First-principles data

Within PBE, the (10-10) surface of Hf3Sb2S3 (P-62m) (18.8 Å film) is found to have a work function of 4.35 eV.
Within AM05, SnZr3La2K2O12 (#107) is found to have a computed band gap of 3.07 eV.
Within PBE+D3(BJ), NbBiCl (P3m1) is found to have an energy of formation of -0.47 eV/atom.
Within PBEsol+D3(BJ), the point defect Li(i)[0] in BiSbS3 (#2) (30-site supercell, all Δμ = 0 relative to the elemental phases) (remark: doubtful: it includes the strain energy of another functional's geometry) is found to have a defect formation energy of -1.43 eV.
Within LDA, Ge2Sb2SeS4 (#8) is found to have a mean distance from Se to its 4 nearest neighbours of 2.719 Å and a mean distance from S to its 4 nearest neighbours of 2.676 Å.
Mn2WB4 (#71) was studied in PET-OMat-S (machine-learned potential), where its volume equals 8.5 Å³/atom.
Within PBE+D3(BJ), a 2D sheet of CdPbI4 (#10) (number of layers: 1) is found to have an ionization energy of 6.09 eV.
Experimentally, SnO (P4/nmm) has an electron affinity of 3.8 eV (printed film about 4 nm thick, UPS). A 2D sheet of α-SnO (#129) (2 monolayers) was studied in PBEsol, where its electron affinity equals 3.62 eV.